Computed values

1. palladium telluride (Pd8Te) (No. 139): rVV10 (remark: doubtful: it includes the strain energy of another functional's geometry) energy of formation -0.07 eV/atom
2. palladium mercury rhodium oxide (PdHgRh2O6) (No. 65), F-for-O substitution (2-fold site), on 1 of 18 sublattice sites: DFT (r2SCAN) lattice constant a 7.213 Å, lattice constant b 10.52 Å, lattice constant c 3.059 Å, mean distance from the doped site to its 2 nearest neighbours 2.030 Å, change in volume per atom 0.647 %
3. Pd3Ni3Ge2Si (No. 157), neutral N interstitial defect, supercell size: 27 atoms, reference: pure elements: DFT (r2SCAN) defect formation energy 3.41 eV
4. barium gallium oxide (Ba4Ga2O) (No. 11), Si-for-Ga substitution (7-fold site), on 1 of 8 sublattice sites: DFT (r2SCAN) lattice constant a 8.062 Å, lattice constant b 7.429 Å, lattice constant c 8.788 Å, mean distance from the doped site to its nearest neighbour 2.611 Å, change in volume per atom -1.276 %
5. Cd3Zn5S5Se3 (No. 6), Bi-for-Zn substitution (site 3 of 5), on 1 of 10 sublattice sites: PBE0-1/3 computed gap between filled and empty levels 1.770 eV, net spin moment of the cell 1 μB, largest spin moment on one atom 0.323 μB
6. La5Ir2Zn5, (100) film, about 12 Å thick (on the ordered crystal's own axes), with Nd for the outermost La: DFT (PBEsol) density of states within about 0.2 eV of the Fermi level 1.428 states/eV per atom, spin polarisation near the Fermi level 41.79 %, largest spin moment on one atom 3.462 μB
7. palladium sulfide (Pd3S2) (No. 155), (0001) surface plane, thickness t = 10.3 Å: hybrid DFT (HSE06) density of states within about 0.2 eV of the Fermi level 0.346 states/eV per atom
8. intermetallic Co3Ga2Al2 (No. 166): DFT (r2SCAN) computed band gap 0.00 eV
9. SrGeTeO6(11-20) surface (No. 149), thickness t = 5.1 Å: HSE12s computed smallest direct gap 4.219 eV
10. AlNbO4 (C2/c): DFT (PBEsol) (remark: doubtful) mean electron mass 3.88 m_e
11. bismuth indium selenide (BiInSe3) (No. 62), (100) surface plane, thickness t = 4.9 Å: DFT (PBEsol) electron affinity 4.84 eV
12. titanium molybdenum aluminum carbide (TiMoAlC) (No. 186): hybrid DFT (HSE06) density of states within about 0.4 eV of the Fermi level 0.328 states/eV per atom
13. cadmium zinc sulfide (CdZnS2) (No. 25), neutral vacant Zn site (site 1 of 2), 24-atom host supercell: DFT (LDA) (remark: doubtful: the moment doesn't fit the electron count, so bands are partly filled on this k-mesh) net spin moment of the cell 1.339 μB, largest spin moment on one atom 0.300 μB
14. manganese mercury telluride (MnHgTe2) (No. 166), Ga-for-Hg substitution, on 1 of 7 sublattice sites: SOGGA (remark: doubtful: it includes the strain energy of another functional's geometry) substitution energy 0.21 eV
15. hafnium zirconium selenide (Hf4ZrSe10) (No. 12), neutral vacant Se site (site 1 of 3), supercell size: 45 atoms, reference: pure elements: r²SCAN+D3(BJ)-ATM (remark: doubtful: it includes the strain energy of another functional's geometry) defect formation energy 3.55 eV
16. SrPdF6 (R-3m), (11-20) surface, 7.3 Å film: r²SCAN+rVV10 electron affinity 6.46 eV